Simulation summary

Ge2 P2 Sr1 in R-3m, two-dimensional crystal, number of layers: 2 | HISS (remark: doubtful: this k-mesh is coarse for a metal) | valence band maximum below the vacuum level 4.11 eV
Hf1 Pt1 S6 Sn1 in P312, two-dimensional crystal, number of layers: 2 | rVV10 | valence band maximum below the vacuum level 6.65 eV
Ga1 I5 Rb4 in I4, (100) face, slab thickness = 5.6 Å | r2SCAN | valence band maximum below the vacuum level 5.27 eV
H2 I1 La1 in P-3m1, two-dimensional crystal, layer number N = 1 | r2SCAN+D3(BJ) | valence band maximum below the vacuum level 6.34 eV
SiO2, (10-11) film, about 14 Å thick, with S for the outermost O | PBEsol | valence band maximum below the vacuum level 6.47 eV
Br1 O1 Pu1 in P4/nmm, (100) face, slab thickness = 4.0 Å | HSEsol | valence band maximum below the vacuum level 5.57 eV
As1 P5, neutral phosphorus-on-arsenic antisite defect (P<sub>As</sub>) in a sheet, simulation box of 30 atoms | HSE06 (remark: doubtful) | valence band maximum below the vacuum level 5.59 eV
TiSn4S9Se in Cm, sheet, 2 layers | rVV10 | valence band maximum below the vacuum level 6.19 eV
K1 Na2 P1 in Pmmn, (010) face, slab thickness = 12.8 Å | HSE12 | valence band maximum below the vacuum level 2.97 eV
wolframite-type InNbO<sub>4</sub>, (010) face, slab thickness = 11.6 Å | r2SCAN+SOC | valence band maximum below the vacuum level 7.30 eV
Ag1 Cd1 In1 Se3 in Cm, (010) face, slab thickness = 4.3 Å | HSE12s | valence band maximum below the vacuum level 6.14 eV
ordered MoS<sub>1.25</sub>Se<sub>0.5</sub>Te<sub>0.25</sub>, two-dimensional crystal | HISS (remark: doubtful) | valence band maximum below the vacuum level 5.87 eV
Br6 Cs2 Na1 Ti1 in Fm-3m, (110) face, slab thickness = 7.7 Å | r2SCAN | valence band maximum below the vacuum level 4.77 eV
H1 Se2 Ta1 in R3m, two-dimensional crystal, number of layers: 2 | mBEEF | valence band maximum below the vacuum level 6.18 eV
Pb3 Se1 Te2 in Pmmn, (100) face, slab thickness = 8.9 Å | HSE06 | valence band maximum below the vacuum level 4.99 eV
Cu1 O6 Ta2 in P-1, (100) face, slab thickness = 10.9 Å | HSE06 (remark: not the ground state) | valence band maximum below the vacuum level 7.33 eV
Cd3SSeTe in Cc, (010) surface, 3.8 Å film | r2SCAN | valence band maximum below the vacuum level 5.77 eV
ordered HfS<sub>0.5</sub>Se<sub>1.5</sub> in P2<sub>1</sub>/m, two-dimensional crystal, number of layers: 2 | TASK | valence band maximum below the vacuum level 6.14 eV
Ba3Lu2O6 in I4/mmm, (101) surface, 12.6 Å film | r2SCAN | valence band maximum below the vacuum level 4.15 eV
Mg1 Rb1 Sb1 in P4/nmm, (100) face, slab thickness = 21.8 Å | PBEsol | valence band maximum below the vacuum level 3.48 eV
B2 P1 Sb1 in R3m, (11-20) face, slab thickness = 8.6 Å | r2SCAN | valence band maximum below the vacuum level 5.02 eV
Ga1 Hg1 I1 Te1 in P3m1, two-dimensional crystal, number of layers: 3 | mBEEF (remark: doubtful) | valence band maximum below the vacuum level 4.52 eV
SrTiN2, (100) film, about 10 Å thick, with Ge for the outermost Ti | mTASK | valence band maximum below the vacuum level 3.49 eV
Pt2 Se6 Sn1 in P-31m, two-dimensional crystal, number of layers: 2 | HSE06+D3 | valence band maximum below the vacuum level 6.20 eV
ordered In<sub>0.8</sub>Ga<sub>0.2</sub>P<sub>0.2</sub>Sb<sub>0.8</sub> in Cm, (010) face, slab thickness = 8.9 Å | r2SCAN+D3(BJ) | valence band maximum below the vacuum level 4.86 eV
Ge1 Li2 S4 Sr1 in I-42m, (100) face, slab thickness = 16.3 Å | SOGGA | valence band maximum below the vacuum level 6.33 eV
Cl1 Na1 O2 in C2/c, (100) face, slab thickness = 11.6 Å | HSE06 | valence band maximum below the vacuum level 6.20 eV
Br4 Ca1 K2 in C2/m, (100) face, slab thickness = 18.3 Å | r2SCAN+D3(BJ)-ATM | valence band maximum below the vacuum level 6.30 eV
Al2 Sr1 Te4 in P4/nbm, (101) face, slab thickness = 7.7 Å | r2SCAN+rVV10 | valence band maximum below the vacuum level 5.56 eV
Ga1 La2 N3 in C2/c, (001) face, slab thickness = 5.9 Å | HISS | valence band maximum below the vacuum level 4.54 eV
C<sub>3</sub>NH<sub>5</sub>Br, iodine substituting for bromine (I<sub>Br</sub>) in a sheet, 1 in every 4 substituted | PBEsol (remark: doubtful) | valence band maximum below the vacuum level 6.55 eV
S3 Se1 Sn1 Ti1 in Imm2, (110) face, slab thickness = 15.1 Å | mBEEF | valence band maximum below the vacuum level 6.48 eV